Computed values

CHC* dissociation into CH* and C* on Ru(0001) with 5.9 preadsorbed I atoms per nm², simulation cell of 1.02 nm² in the surface plane by r2SCAN+rVV10//rev-vdW-DF2 (remark: the same calculation in rev-vdW-DF2 missed its lab check on clean surfaces' barriers) → activation barrier from the adsorbed reactant 1.18 eV, reverse activation barrier from the separately adsorbed products 1.60 eV, energy of the transition state less that on the clean surface, both relative to the gas 1.39 eV
gaseous N,N-dimethylpropylamine (NMe2Pr), C atom (bonded to 2 H, N and C), free molecule by HSE06 ΔSCF on r2SCAN+rVV10 geometries → core-level C 1s binding energy (from the vacuum level, calibrated to one measured line) 291.08 eV, core-level C 1s binding-energy shift (relative to C bonded to 4 H in gaseous CH4) 0.24 eV
gas-phase dissociative electron attachment e⁻ + HfF4(py) → HfF3(py)⁻ (rearranged) + F, py: pyridine by B2GP-PLYP-D3(BJ)//ωB97X-D3(BJ) (remark: not checked against measurements) → thermochemical threshold energy at 0 K 5.08 eV
gaseous butylamine (BuNH2), N atom (bonded to 2 H and C), free molecule by r2SCAN ΔSCF on r2SCAN+rVV10 geometries → core-level N 1s binding energy (from the vacuum level, calibrated to one measured line) 404.75 eV, core-level N 1s binding-energy shift (relative to N bonded to 3 H in gaseous NH3) -0.77 eV, initial-state part of the N 1s shift (relative to N bonded to 3 H in gaseous NH3) -0.02 eV, final-state (screening) part of the N 1s shift (relative to N bonded to 3 H in gaseous NH3) -0.75 eV
CH3C(CH2)OH adsorption on Ru/Si-terminated CsCl-type RuSi(110) by r2SCAN+rVV10//rev-vdW-DF2 (remark: the same calculation in rev-vdW-DF2 missed its lab check) → adsorption energy (negative if bound) -1.04 eV, formation energy (against CH4(g), H2O(g) and H2(g)) 2.69 eV
Cl atom transfer from adsorbed SiHCl2 to the Si-terminated CoSi2(111) surface, leaving SiHCl* by harmonic transition-state theory on optB88-vdW//rev-vdW-DF2 (remark: the same calculation in rev-vdW-DF2 missed its lab check on barriers) → log10 of the forward rate constant in s⁻¹ (200 °C) 10.0, log10 of the forward rate constant in s⁻¹ (300 °C) 10.5, log10 of the forward rate constant in s⁻¹ (400 °C) 10.8, log10 of the backward rate constant in s⁻¹ (300 °C, per site at unit coverages) 10.9
reduced-density amorphous InGaZnO4 (ρ = 5.53 g cm⁻³), 96 O atoms, melt-quench model no. 6, without defects by r2SCAN with semicore states (remark: such values missed their lab check; a learned potential made the glass) → mean size of the quadrupole coupling C_Q of ¹⁷O (over all) 4.01 MHz, mean size of the quadrupole coupling C_Q of ¹⁷O (over the 56 bonded to 3 metals) 4.96 MHz, mean size of the quadrupole coupling C_Q of ¹⁷O (over the 39 bonded to 4 metals) 2.62 MHz
adlayer of iPr-dad on Co(0001), 1.33 nm² cell, iPr-dad: 1,4-diisopropyl-1,4-diazabutadiene by rev-vdW-DF2 (remark: a forced packing, past saturation) → work function (3.0 per nm²) 3.05 eV, mean Bader charge per adsorbate (3.0 per nm²) -0.82 e
TaSi2 [P6422], (10-10) surface, outer planes as cut: Si/Ta2/Si/Si2 at depths of 0.0/0.8/1.5/2.2 Å by rev-vdW-DF2 (remark: not checked against measurements) → surface energy (at mid-range chemical potentials) 2.79 J/m², surface energy (Si-poor limit) 2.72 J/m², surface energy (Si-rich limit) 2.86 J/m²
an extra Sn atom in amorphous InGaZnO4, charge +4, Fermi level at mid-gap, mean over cells' lowest sites by r2SCAN+rVV10 on r2SCAN geometries (remark: not checked against measurements; a learned potential made the glass) → solution energy (against bulk Sn) -3.59 eV, solution energy (against a free Sn atom) -6.97 eV
[OsO4(OH)]- (solvent: water), singlet, trigonal-bipyramidal structure by ωB97M-V/SMD//B3LYP-D4 with 12 explicit outer waters → mean total intrinsic atomic orbital charge on the outer waters -0.26 e
solid Cu2(C15H28N3)2 (C15H28N3 has SMILES CN(C)C(=NC1CCCCC1)[N-]C1CCCCC1), molecular crystal in the P-1 structure, primitive cell of 2 formula units by rev-vdW-DF2 → mean Cu-N bond length 1.876 Å, mean bridged Cu-Cu distance 2.425 Å, shortest intermolecular H-H contact 2.12 Å, shortest intermolecular C-H contact 2.77 Å, shortest intermolecular C-C contact 3.58 Å, shortest intermolecular Cu-C contact 3.91 Å
product complex of the gas-phase ligand exchange Al(N(CH3)2)3 + Al(CH3)3 → Al(N(CH3)2)2(CH3) + Al(N(CH3)2)(CH3)2, in the singlet electronic state by ωB97X-D3(BJ) → Al-N distance (bond that the reaction breaks) 1.97 Å, Al-N Mayer bond order (bond that the reaction breaks) 0.64, Al-C distance (bond that the reaction breaks) 3.87 Å, Al-C Mayer bond order (bond that the reaction breaks) 0.00, Al-C distance (bond that the reaction forms) 1.96 Å, Al-C Mayer bond order (bond that the reaction forms) 1.22
orthorhombic Hf0.5Zr0.5O2 capacitor with TiN(111) electrodes and an excess of 5.6 oxygen atoms per nm², C on O's site (1.4 Å outside the electrode's outer plane that the polarization points towards; nearest its centre are C at 0.0 Å, Ti at 2.1 Å and Hf at 2.1 Å) in a stack by PBEsol on r2SCAN geometries (remark: atoms' shifts narrowly missed their lab check; one small model of the interface; the oxide has a head-to-head domain wall) → initial-state O 1s binding-energy shift caused by the defect (one atom 3.0 Å from the defect's centre) -0.18 eV, initial-state N 1s binding-energy shift caused by the defect (one atom 3.0 Å from the defect's centre) -0.05 eV, initial-state N 1s binding-energy shift caused by the defect (mean over 2 atoms 3.1 Å from the defect's centre) -0.05 eV, initial-state O 1s binding-energy shift caused by the defect (one atom 3.1 Å from the defect's centre) -0.11 eV, initial-state O 1s binding-energy shift caused by the defect (mean over 2 atoms 3.2 Å from the defect's centre) -0.14 eV, initial-state O 1s binding-energy shift caused by the defect (one atom 3.3 Å from the defect's centre) -0.12 eV
aqueous cleavage of the Sn-O bond of Sn(CH3)(OH)2-OSn(OH)2CH3 (a cluster model of a tin-oxo resist) by acid hydrolysis with H3O⁺, 3 more waters included explicitly, 1 mol dm⁻³ etchant, proceeds by hydrolysis by PBE0-D3(BJ)/SMD//B3LYP-D4 (remark: this method missed its lab check; the change with temperature is unreliable; rough, as its top isn't a saddle; the metal has fewer neighbors than in many solids, so may react far more easily than its film; the metal may hold too few waters; ωB97M-V's barriers on metals are below measured ones; forms with a further bridge, which can be much lower, were left out) → log10 of the Eyring rate per bond in s⁻¹ (80 °C, 1 mol/L of etchant) 10.7, log10 of the Eyring rate per bond in s⁻¹ (160 °C, 1 mol/L of etchant) 11.1
[Bi(C6H5O7)(H2O)4](aq), distorted capped trigonal prismatic, singlet, ligand bound by 1 alcohol O and 2 carboxyl O, protonated at carboxyl O; ligand, in any protonation state: citrate by B3LYP-D4/C-PCM with no outer waters → O-H bond length of the most positive H 0.971 Å, zero-point energy 555.9 kJ/mol, coordination number of Bi 7